Calculated properties

PBE gives BiSb3STe2Se3 [Cm] (remark: doubtful: it includes the strain energy of another functional's geometry) a formation energy per atom of -0.16 eV/atom.
r²SCAN gives ZnCdS2 [P3m1] a hole effective mass (harmonic mean over directions) of 0.572 m0.
PBEsol gives Ti3Sr2BaO9 [P4/mmm] (+1.6% biaxial strain in the (001) plane) a calculated E_gap of 1.76 eV.
PBEsol gives Pd5PtFe2 [P4/mmm] a mass density of 12.40 g/cm^3, an average nearest-neighbor distance of 2.702 Å, a cell length a of 3.822 Å, a lattice parameter c of 7.688 Å and a mean bond length between the Fe site and its 12 nearest neighbours of 2.708 Å.
r²SCAN gives Zn2Cd3Mg3O8 [Pmm2] (+3% biaxial strain in the (001) plane, other dimensions held) a calculated E_gap of 1.33 eV.
r²SCAN gives Ge5STe4 [Cm] (+1.2% biaxial strain in the (001) plane) a cell length a of 7.835 Å, a lattice constant b of 4.170 Å, a lattice parameter c of 16.64 Å, a mass density of 5.561 g/cm^3, an average nearest-neighbor distance of 2.693 Å and a shortest bond length from Te to its first coordination sphere of 2.782 Å.
r²SCAN+D3(BJ) predicts that SnHg2BaO5 [P3m1] (on the lattice of PbHg2SnO5) has an average nearest-neighbor distance of 2.260 Å and a mean bond length between the Ba site and its 6 nearest neighbours of 2.616 Å.
PBEsol predicts that SnGe3Te4 [C2/m] has a cell length a of 14.05 Å, a lattice constant b of 4.233 Å, a lattice parameter c of 7.350 Å, a mass density of 6.537 g/cm^3, an average nearest-neighbor distance of 2.951 Å and a β angle of the conventional unit cell of 100.2 degrees.